{"formula": "single Ru adatom on a 1-ML pseudomorphic Pd overlayer on Cu(111)", "xc": "GGA-PBEsol", "remark": "not checked against measurements; a lower site may have been missed; the adatom is metastable, as it's lower once it enters or rearranges the surface; it may sink or react before it hops; the adatom is partly embedded, or the surface buckles under it; the added element's arrangement is assumed", "hopping diffusion barrier E_hop along the lowest-barrier direction [eV]": 0.266, "surface exchange barrier [eV]": 0.834}
{"formula": "lone Cu adatom on the Ru-alloyed Mo(110) surface, with Ru in 25% of top-layer sites", "xc": "r2SCAN+rVV10", "remark": "not checked against measurements; the added element's arrangement is assumed", "hopping diffusion barrier E_hop along the lowest-barrier direction [eV]": 0.395}
{"formula": "one Mo adatom on pseudomorphic 2 ML Mo/W(110)", "xc": "RPBE", "remark": "not checked against measurements; the added element's arrangement is assumed", "hopping diffusion barrier E_hop along the lowest-barrier direction [eV]": 0.595}
{"formula": "single Ru adatom on a 1-ML pseudomorphic Nb overlayer on Ta(110)", "xc": "RPBE", "remark": "not checked against measurements; the added element's arrangement is assumed", "hopping diffusion barrier E_hop along the lowest-barrier direction [eV]": 0.500}
{"formula": "adsorbed Cu monomer on compressively strained Ir(111) (3%, biaxial)", "xc": "RPBE", "remark": "not checked against measurements", "hopping diffusion barrier E_hop along the lowest-barrier direction [eV]": 0.124}
{"formula": "a single Al adatom on one layer of pseudomorphic Al on Ru(0001)", "xc": "r2SCAN+rVV10", "remark": "not checked against measurements; the added element's arrangement is assumed", "hopping diffusion barrier E_hop along the lowest-barrier direction [eV]": 0.230}
{"formula": "single Hf adatom on the Co(0001) surface", "xc": "r2SCAN+rVV10", "remark": "this method missed its lab check on barriers", "hopping diffusion barrier E_hop along the lowest-barrier direction [eV]": 0.162}
{"formula": "lone Mo atom adsorbed on Rh(111) with both in-plane lattice constants expanded by 1.5%", "xc": "r2SCAN+rVV10", "remark": "not checked against measurements; the slab's magnetism may be an artefact", "hopping diffusion barrier E_hop along the lowest-barrier direction [eV]": 0.454}